| crystal | system | theory | remark | Arrhenius activation energy for molecular desorption (250 °C) [eV] | log10 of the molecular desorption rate constant in s⁻¹ at 150 °C | log10 of the molecular desorption rate constant in s⁻¹ at 250 °C | log10 of the molecular desorption rate constant in s⁻¹ at 350 °C |
|---|---|---|---|---|---|---|---|
| OH-terminated amorphous HfO$_{2}$ (6.7 OH nm⁻²) | tris(methylcyclopentadienyl)yttrium adsorbed on a full inhibitor layer of (dimethylamino)trimethylsilane (bound by SiMe3(NMe2) + H* → SiC3H9* + C2H7N; 2.5 per nm²), 1.19 nm² cell | transition-state theory on ωB97M-V//r2SCAN+rVV10 | not checked against measurements; one patch of a glass that a learned potential made; with estimated vibrations | 0.96 | 6.7 | 8.9 | 10.4 |